DFT results

According to r2SCAN+rVV10, Pt1 S3 Se1 Ti1 (space group Pm) has a calculated smallest direct gap of 0.943 eV.

At the GGA-PBEsol level, Au2 Ga2 Sr1 (space group P4/nmm) (under an applied pressure of 4 GPa) shows a volume of 20.0 Å³ per atom.

According to HSE, As1 S5 W1 (space group C2/c) (same cell size and shape as WPS5) has a calculated band gap of 0.00 eV.

According to SevenNet-l3i5 (machine-learned potential), FeCo3Al4 (space group P4/mmm) has a formation energy of -0.59 eV per atom.

At the r2SCAN+D3(BJ) level, Cl3 Li1 Zn1 (space group Cmc21) shows a lattice constant a of 3.658 Å, a lattice constant b of 19.03 Å, a lattice constant c of 6.077 Å, a density of 2.805 g/cm³ and a mean distance to the nearest neighbour of 2.288 Å.

According to SevenNet-l3i5 (machine-learned potential), Ga4 Mn1 Rh2 (space group P4/mmm) has a volume of 15.2 Å³ per atom.

According to mTASK, CaCO3 (space group Pmmn) (on the lattice of SrCO3) (remark: doubtful) has a hole mass (harmonic mean over directions) of 2.045 m_e.

According to r²SCAN, Ge1 Pb7 Sn8 (space group P-4) (-2.4% (110) biaxial strain) has a density of states within about 0.4 eV of the Fermi level of 0.163 states/eV per atom and a mean in-plane stress, positive in tension of -1.624 GPa.